Computed values

Task: estimate the transition-state theory with Eckart tunneling on r2SCAN-D4//ωB97X-D3(BJ) result for the reaction of B(CH3)3 with CH3SH to form B(CH3)2(SCH3) and CH4 in the gas phase (remark: the same calculation in ωB97M-V missed its lab check on rates).
Answer: log10 of the bimolecular rate constant in cm³/(molecule·s) at 100 °C (high-pressure limit) -24.6, log10 of the bimolecular rate constant in cm³/(molecule·s) at 200 °C (high-pressure limit) -22.5, log10 of the bimolecular rate constant in cm³/(molecule·s) at 300 °C (high-pressure limit) -21.1 and log10 of the bimolecular rate constant in cm³/(molecule·s) at 400 °C (high-pressure limit) -20.0

Q: What does non-spin-polarized r2SCAN+rVV10//rev-vdW-DF2 give for the reaction Ni(cyclo[CCHCHCHCH])(CH2CHCH2)* → Ni(CH2CHCH2)* + cyclo[CCHCHCHCH]* on NiAl(100) (remark: the same calculation in rev-vdW-DF2 missed its lab check; these minima needn't be the lowest)?
A: The intrinsic forward barrier from the minimum immediately before the transition state is 0.248 eV and the activation energy for the back reaction from the local minimum just after the saddle point is 0.261 eV.

Task: estimate the DFT-HSE06 result for Mg on Si's site next to Ti on Si's site in 4H-SiC (space group P63mc) (on the quasi-cubic site of Si and the quasi-cubic site of Si, net spin 1 μB at charge -1 and 0 μB at charge -2) (remark: such energies were too low in their lab check).
Answer: vertical optical emission energy, conduction band to defect, charge -1 before capture 1.63 eV, vertical excitation energy from the defect level to the CBM, initial charge state -2 2.37 eV, vertical PL energy, valence band hole captured by the defect at q = -2 0.77 eV and vertical optical ionization energy, hole to the valence band, initial charge state -1 1.51 eV

Q: What does DFT-r2SCAN give for Cu substituting for Al at the Al3Sc(111)/N-terminated WC-type TaN(0001) coincidence interface (energetically preferred site, 0.87 nm² of interface per solute atom, 1:4 surface cells matched at 0°, mismatch strain of -1.6% and -1.6% taken up by TaN) (remark: an idealized interface, with no sites tried inside the TaN)?
A: The nearest Sc neighbour distance from the Cu solute is 2.76 Å, the nearest Al neighbour distance from the Cu solute is 2.79 Å, the nearest N neighbour distance from the Cu solute is 3.81 Å and the Voronoi volume of the Cu solute is 16.6 Å^3.

Q: What does r2SCAN+rVV10 give for one cobalt adatom on a 1×1 commensurate iridium overlayer two atomic layers thick on Ru(0001) (remark: the added element's arrangement is assumed)?
A: The nearest-neighbour distance to Ir at the preferred adsorption site is 2.42 Å, the h_ad at the global-minimum site (zero at the clean surface's outermost atom) is 1.84 Å, the Bader charge at the most stable site is 0.51 e, the abs(m_s) of the adatom from Hirshfeld partitioning, lowest-energy adsorption site is 2.27 Bohr magnetons and the ΔE_hcp-fcc is -0.056 eV.

Task: estimate the DFT-HSE06 result for the C_O–F_O complex in HfZrO4 (space group Pc, monoclinic) (polar orthorhombic phase, Hf and Zr in alternate (001) planes, charge 0, spin 1/2, on the O site with 1 Hf and 2 Zr at a mean 2.11 Å and the O site with 2 Hf and 2 Zr at a mean 2.19 Å, about C1 symmetry, nucleus: Zr with 6 O at 2.04 to 2.32 Å and 1 C at 2.22 Å, 2.22 Å from the atom with the most spin) (remark: this charge is never the stable one).
Answer: quadrupole interaction constant eQV_zz/h for zirconium-91 -20.2 MHz, nuclear quadrupole coupling asymmetry η 0.78, local spin population from Voronoi analysis 0.060 electrons, spin-up minus spin-down s occupation in the atom's PAW sphere 0.008 electrons, l = 1 component of the spin population in the atom's PAW sphere 0.003 electrons and d-projected spin magnetization within the atom's PAW sphere 0.039 electrons

Task: estimate the HSE06 on r2SCAN geometries result for an H atom (of a hydroxyl; nearest O at 0.994 and 1.68 Å; its O has Ga at 1.86 Å (which has 4 O), Ga at 1.88 Å (5 O)) at interstitial H (charge +1; as a hydroxyl; nearest metals Ga at 2.5 Å, Ga at 2.6 Å, Ga at 2.8 Å, Ga at 2.9 Å and In at 3.1 Å) in amorphous In-Ga oxide (In:Ga = 1:2) (remark: such values missed their lab check, which had only other elements; a learned potential made the glass; includes a lasting rearrangement of the glass).
Answer: C_Q (e²qQ/h) of ²H 0.205 MHz and asymmetry parameter of the nuclear quadrupole interaction 0.08

Q: What does HSE06 on r2SCAN geometries give for AlAs (space group F-43m) doped with 6.8×10²⁰ cm⁻³ Si occupying 3.12% of the As sublattice (periodically doped with neutral impurities, r2SCAN cell parameters from before doping, excluding SOC) (remark: not checked against measurements)?
A: The band velocity at E_F normalised to the undoped value after correction for band folding by the dopant array is 1.01, the fraction of spectral weight remaining in the unfolded band at the Fermi surface (FS) is 72 %, the relative Si weight in the band's Fermi-surface states is 11 % and the percentage contribution of the replaced atom to the undoped band at the Fermi level is 2.6 %.

Task: estimate the RPBE//rev-vdW-DF2 result for the reaction Si2H6* → 2 SiH3* on Rh(211) precovered with 1.7 acac per nm² (1.78 nm² cell, acac: acetylacetonate) (remark: not checked against measurements; it may split as it lands; an adsorbed state may be short-lived).
Answer: reaction energy for separately adsorbed reactants and products -2.64 eV

Task: estimate the DFT-r2SCAN result for an In atom (bonded to 5 O; to 6 O without the defect; 2.45 Å from the defect) at an O vacancy (charge +2; the missing O was bonded to 2 In and 2 Zn; nearest metals Zn at 2.3 Å, Zn at 2.4 Å, In at 2.5 Å, In at 2.6 Å and Zn at 2.9 Å) in amorphous In-Zn-O with In:Zn = 1:3 (remark: not checked against measurements; a learned potential made the glass; without the cell's charged background, about 0.2 eV higher per unit of positive charge; with the core hole its sign may differ).
Answer: initial-state contribution to the In 1s binding energy shift from the average over In atoms in the defect-free film 0.27 eV and initial-state chemical shift of the In 1s XPS binding energy from the same atom's defect-free value 0.56 eV

Q: What does RPBE at r2SCAN's lattice give for the B_Ga–H_i complex in zinc-blende GaAs (charge +1, Cs symmetry, local vibrational mode: the highest of 6, mainly a stretch of As-H) (remark: the structure may be metastable in r2SCAN; rough, as the stretch pulls hard on its neighbours)?
A: The ω_harm (64-site cell, 1 k-point) is 2001 cm^-1.

Task: estimate the DFT-HSE06 result for the C_Si–Li_i complex in α-quartz SiO2 (charge 0, spin 1/2, about C1 symmetry, nucleus: O with 1 C at 1.32 Å and 1 Si at 1.61 Å, 1.32 Å from the atom with the most spin).
Answer: ¹⁷O isotropic hyperfine coupling constant -53.0 MHz, A_dip(¹⁷O) (A∥ = A_iso + 2A_dip) -16.5 MHz, quadrupolar coupling constant χ of oxygen-17 -10.4 MHz, nuclear quadrupole coupling asymmetry η 0.13, local spin population from Voronoi analysis 0.095 electrons and spin-up minus spin-down s occupation in the atom's PAW sphere 0.006 electrons

Task: estimate the harmonic transition-state theory on rev-vdW-DF2 result for the reaction Al(EtCp)Cl* → AlCl* + (EtCp)* on Al-terminated Ni2Al3(10-11) (remark: this method missed its lab check on barriers; DFT didn't follow the whole path).
Answer: log₁₀ of the forward rate constant k_f (s⁻¹) at 200 °C 6.9, log₁₀ of the forward rate constant k_f (s⁻¹) at 300 °C 8.1, log₁₀ of the forward rate constant k_f (s⁻¹) at 400 °C 8.9 and log10 of the reverse rate constant in s⁻¹ at 300 °C, per site at unit coverages 2.0

Task: estimate the ωB97M(2) with measured sublimation enthalpies and rev-vdW-DF2's formation energy of the solid result for the reaction 7/3 Ti(C6H6)2(g) + 7 SiH2Cl2(g) → TiSi2(s) + 4/3 TiCl3(g) + 7/3 C6H6(g) + 5 SiCl2(g) + 7 C2H2(g) + 7 H2(g) (remark: the same calculation in ωB97M-V missed its lab check).
Answer: reaction enthalpy at 298 K 20.50 eV

Q: What does r2SCAN+rVV10 give for CF4 adsorbed on bare wurtzite ZnO(10-10) (coverage 0.75 per nm², intact)?
A: The E_def(surface) is 0.00 eV, the adsorbate distortion energy is 0.01 eV, the interaction energy between the distorted adsorbate and distorted surface is -0.35 eV, the adsorption energy contribution from nonlocal vdW correlation is -0.18 eV, the ΔZPVE upon adsorption is 0.01 eV and the highest harmonic ν̃ of the adsorbate is 1270 cm^-1.

Q: What does r2SCAN+rVV10 give for monoclinic (P21/c) ZrO2 with Si on 3.12% of the cation sites and Ce on 3.12% of the cation sites (stress-free, one quasi-random Zr30SiCeO64 cell)?
A: The ECN(Si) is 4.0, the mean bond length around Si is 1.670 Å, the ECN(Zr) is 6.6, the mean bond length around Zr is 2.138 Å, the ECN(Ce) is 6.5 and the mean bond length around Ce is 2.245 Å.

Q: What does r2SCAN+rVV10 give for polar orthorhombic (Pca21) ZrO2 with N on 3.12% of the anion sites and compensating vacancies on 1.56% of the O sites (clamped to the polar phase's (111) plane at +2% biaxial strain, in its own lowest orientation, Zr32O61N2 cell)?
A: The cell volume per cation is 34.75 Å^3 and the mean biaxial stress (tension positive) is 6.2 GPa.

Q: What does RPBE give for Ti GB diffusion in bcc W (along the Σ3(111)[1-10] STGB) (remark: the same calculation in r2SCAN missed its lab check)?
A: The relative energy of substitutional Ti, referenced to the most stable Ti state there is 0.00 eV, the E(Ti_W + V_W pair) − E(most stable Ti state there) is 1.26 eV and the energy of interstitial or interstitialcy Ti above the most favourable Ti configuration there is 0.93 eV.

Q: What does RPBE give for Ni3Al (space group Pm-3m, cubic) (L1_2 structure, uniaxial tension along [111], all other stress components relaxed) (remark: not checked against measurements; in PBEsol an instability sets in before the peak)?
A: The nominal tensile strain at the stress maximum is 25 %.

Task: estimate the transition-state theory on r2SCAN+rVV10 result for one N atom on free-standing graphene with a 21.8° tilt boundary of pentagons and heptagons (remark: not checked against measurements; bonds of the sheet break open; only between two bound sites, not for getting free; leaving the opening costs more; rough, by a factor of ten or more; no tunnelling).
Answer: lg(k_cross/s⁻¹) for the barrier through the sheet (from the landing site, 25 °C) -5.4, log10 k₀ (s⁻¹) for barrier crossing through the sheet from the landing site at 25 °C 12.6, lg(k_cross/s⁻¹) for the barrier through the sheet (from the landing site, 400 °C) 4.8 and log10 k₀ (s⁻¹) for barrier crossing through the sheet from the landing site at 400 °C 12.8

Task: estimate the ωB97M-V/SMD//B3LYP-D4 result for the aqueous oxidation of the Si-Si bond of SiH2F-SiH3 (a cluster model of silicon) by ClO⁻ (3 further explicit waters, etchant at 1 mol/L, multistep oxidation) (remark: this method missed its lab check).
Answer: G_rel of the reactant complex (RC) at 25 °C, with the infinitely separated reactants set to zero 35.1 kJ/mol, G(adduct intermediate) − G(separated reactants) at 25 °C -8.4 kJ/mol, Gibbs energy of the second transition state relative to the separated reactants (Si-O forms, Si-Si breaks and O-Cl breaks, 25 °C) 25.0 kJ/mol and product-complex free energy at 25 °C, referenced to the free reactants -490.7 kJ/mol

Task: estimate the ωB97M-V/SMD//B3LYP-D4 with no outer waters result for [Co(C2H8N2)2(H2O)2]³⁺ dissolved in water (octahedral, singlet, ligand bound by 4 amine N; ligand, in any protonation state: ethylenediamine).
Answer: Co IAO atomic charge 1.32 e, mean intrinsic atomic orbital charge per ethylenediamine ligand 0.66 e, mean IAO partial charge on the H₂O ligands 0.18 e and intrinsic atomic orbital (IAO) charge of the most positive hydrogen 0.449 e

Q: What does LAK on r2SCAN geometries give for 4H-SiC (P63mc) with O on 6.25% of the Si sites (3.0×10²¹ cm⁻³) (periodic array of neutral dopants, site beside 4 C (quasi-cubic), at the undoped r2SCAN lattice, site symmetry m, no spin-orbit coupling) (remark: not checked against measurements; the structure may be peculiar to so small a cell; another form is close in energy, and other methods may prefer it)?
A: The CBM energy of the doped crystal relative to the pristine CBM, after alignment at the host cores is 0.268 eV, the Bloch character retained by the conduction band edge is 82 % and the oxygen character of the conduction band edge is 2.0 %.

Q: What does DFT-HSE06 give for B on Ga's site next to interstitial Be in wurtzite GaN (space group P63mc) (charge +1, spin 1/2, about Cs symmetry, nucleus: Ga with 4 N at 1.93 to 2.08 Å, 2.5 Å from the atom with the most spin, mean of 2 alike) (remark: this charge is never the stable one; the isotropic part lacks core polarization)?
A: The smallest-magnitude principal value of the ⁶⁹Ga hyperfine tensor is -46.5 MHz, the ⁶⁹Ga A-tensor eigenvalue of intermediate magnitude is -76.1 MHz and the ⁶⁹Ga A-tensor eigenvalue of largest magnitude is -76.7 MHz.